SevenNet-l3i5 (machine-learned potential) predicts that V4Al3 (space group I4/mmm) (remark: without LO-TO splitting) has a highest optical phonon frequency at Γ of 323 cm⁻¹.

DFT-PBEsol predicts that Pt4Cu5Al (space group P-1) (remark: without LO-TO splitting) has a highest optical phonon frequency at Γ of 324 cm⁻¹.

DFT-PBEsol predicts that TiZnGa (space group P-6m2, hexagonal) (remark: without LO-TO splitting) has a highest optical phonon frequency at Γ of 266 cm⁻¹.

PET-OMat-S (machine-learned potential) gives W6Ag (space group C2/m) (remark: without LO-TO splitting) a highest optical phonon frequency at Γ of 199 cm⁻¹.

PET-OMat-S (machine-learned potential) predicts that Ta2Ni5 (space group Ibam) (remark: without LO-TO splitting) has a highest optical phonon frequency at Γ of 290 cm⁻¹.

SevenNet-l3i5 (machine-learned potential) gives Li2Ba2ThS5 (space group C2/m) (remark: without LO-TO splitting) a highest optical phonon frequency at Γ of 426 cm⁻¹.

DFT-PBEsol predicts that Pt5Ge2 (space group C2/c) (remark: without LO-TO splitting) has a highest optical phonon frequency at Γ of 261 cm⁻¹.

PET-OMat-S (machine-learned potential) gives V2Ni13 (space group P-1) (remark: without LO-TO splitting) a highest optical phonon frequency at Γ of 282 cm⁻¹.

MACE-MPA-0 (machine-learned potential) gives BaMgO2 (space group P4/nmm, tetragonal) (remark: without LO-TO splitting) a highest optical phonon frequency at Γ of 501 cm⁻¹.

DFT-PBEsol gives MnCu2Ga (space group Fm-3m, cubic) (remark: without LO-TO splitting) a highest optical phonon frequency at Γ of 236 cm⁻¹.

DFT-PBEsol predicts that W2Fe3Si (space group P6_3/mmc, hexagonal) (remark: without LO-TO splitting) has a highest optical phonon frequency at Γ of 481 cm⁻¹.

PET-MAD-S 1.6 (machine-learned potential) predicts that PdTl2Br2Cl4 (space group I4/mmm, tetragonal) (remark: without LO-TO splitting) has a highest optical phonon frequency at Γ of 332 cm⁻¹.

PET-OMat-S (machine-learned potential) gives AgCuAu2Sn2 (space group Immm) (remark: without LO-TO splitting) a highest optical phonon frequency at Γ of 150 cm⁻¹.

SevenNet-0 (machine-learned potential) gives Mn2Fe3Pd3Ni2 (space group P4mm, tetragonal) (remark: not the ground state; doubtful: it relaxed to a cell whose proportions differ from the given one's by over 8%; without LO-TO splitting) a highest optical phonon frequency at Γ of 316 cm⁻¹.

DFT-PBEsol gives SrGaN (space group P4/nmm, tetragonal) (remark: without LO-TO splitting) a highest optical phonon frequency at Γ of 678 cm⁻¹.

PET-OMat-S (machine-learned potential) predicts that La6Co2Pd (space group P-31m, trigonal) (remark: without LO-TO splitting) has a highest optical phonon frequency at Γ of 148 cm⁻¹.

SevenNet-0 (machine-learned potential) predicts that Ba2TaO4 (space group I4/mmm, tetragonal) (remark: without LO-TO splitting) has a highest optical phonon frequency at Γ of 452 cm⁻¹.

rVV10 gives Mg2VI6 (space group P-31m) (remark: without LO-TO splitting) a highest optical phonon frequency at Γ of 231 cm⁻¹.

DFT-PBEsol gives CoPdNi2 (space group P4/mmm, tetragonal) (remark: without LO-TO splitting) a highest optical phonon frequency at Γ of 282 cm⁻¹.

DFT-PBEsol gives Ti3MoCo2Si3 (space group Amm2, orthorhombic) (remark: without LO-TO splitting) a highest optical phonon frequency at Γ of 461 cm⁻¹.

PET-OMAD-S (machine-learned potential) predicts that Sr2RuGa3 (space group P63/mmc) (remark: without LO-TO splitting) has a highest optical phonon frequency at Γ of 205 cm⁻¹.

PET-OMat-S (machine-learned potential) predicts that Pd2Ag5 (space group C2/c) (remark: without LO-TO splitting) has a highest optical phonon frequency at Γ of 173 cm⁻¹.

DFT-PBEsol predicts that BaGaSnSb3 (space group P2_1/m, monoclinic) (remark: without LO-TO splitting) has a highest optical phonon frequency at Γ of 186 cm⁻¹.

PET-OMat-S (machine-learned potential) predicts that TaCo4Al5 (space group P4/mmm, tetragonal) (remark: without LO-TO splitting) has a highest optical phonon frequency at Γ of 391 cm⁻¹.

DFT-r2SCAN predicts that Mn2TiS4 (space group C2/m) (remark: doubtful; without LO-TO splitting) has a highest optical phonon frequency at Γ of 347 cm⁻¹.

PET-MAD-S 1.6 (machine-learned potential) predicts that Ca2Y2Au3 (space group R-3m, rhombohedral) (remark: without LO-TO splitting) has a highest optical phonon frequency at Γ of 207 cm⁻¹.

DFT-PBEsol gives MgTi3O6 (space group R-3, rhombohedral) (remark: without LO-TO splitting) a highest optical phonon frequency at Γ of 594 cm⁻¹.

PET-OMat-S (machine-learned potential) predicts that CrV2MoN4 (space group P3m1, trigonal) (remark: without LO-TO splitting) has a highest optical phonon frequency at Γ of 670 cm⁻¹.

DFT-PBEsol predicts that Ti3ZnN (space group P63/mmc) (remark: without LO-TO splitting) has a highest optical phonon frequency at Γ of 823 cm⁻¹.

PET-OMAD-S (machine-learned potential) gives Ga4AlPSb4 (space group Imm2, orthorhombic) (remark: without LO-TO splitting) a highest optical phonon frequency at Γ of 366 cm⁻¹.

SevenNet-l3i5 (machine-learned potential) predicts that HfZr3Au2 (space group P4mm, tetragonal) (remark: without LO-TO splitting) has a highest optical phonon frequency at Γ of 176 cm⁻¹.

MACE-MPA-0+D3(BJ) (machine-learned potential) gives InGa2TeSe2 (space group Cm, monoclinic) (remark: without LO-TO splitting) a highest optical phonon frequency at Γ of 271 cm⁻¹.